Computed values

At the r²SCANh level, orthorhombic ordered CaCd0.5Zn0.5Ti2O6 (Pmmn, No. 59) shows a net magnetic moment μ of 0.00 Bohr magnetons per atom.
According to DFT-HSE06, GaAlN2 (R3m) has a calculated E_g^dir of 4.01 eV and a calculated band gap in the presence of spin-orbit coupling of 4.00 eV.
At the DFT-HSE06 level, orthorhombic CuAg2AsSe2S2 (Pmn21, No. 31) shows a HSE06 frequency of the most intense IR mode of 351 1/cm, a band strength A of the most intense infrared absorption with the HSE06 hybrid functional of 383 km/mol per formula unit, a HSE06 total integrated infrared absorption intensity per unit volume of 5.86 km/mol per Å³, a relative contribution of the most intense peak to the total infrared intensity at the HSE06 level of 36 % and a maximum phonon frequency ω_max at Γ (HSE06, no NAC) of 366 1/cm.
At the DFT-r2SCAN level, Ba2SiSb4 (P-1) shows a theoretical density of 5.43 g/cm^3, an energy relative to the most stable decomposition products of 85 meV per atom, an atomization energy per atom of 3.39 eV per atom and a density of states at the Fermi level of 0.04 per eV per atom.